DFT results

Compound	System	Method	Remark	Isotropic component of the ¹⁷⁷Hf hyperfine tensor [MHz]	Dipolar ¹⁷⁷Hf hyperfine coupling constant T (A∥ = a_iso + 2T) [MHz]
monoclinic HfO2	F_O–Lu_Hf complex, charge +1, spin 1/2, on the O site with 3 Hf at a mean 2.08 Å, about C1 symmetry, nucleus: Hf with 7 O at 2.06 to 2.18 Å, 2.13 Å from the atom with the most spin	PBEsol on HSE06 geometries	the isotropic part lacks core polarization	-14.1	0.44